r²SCAN+rVV10//rev-vdW-DF2 run on the reaction SiBrN(CH3)2* → SiN(CH3)2* + Br* on Si-terminated TaSi2(10-12) (remark: the same calculation in rev-vdW-DF2 missed its lab check) finished: activation energy (E_a) relative to the adsorbed reactant state = 0.73 eV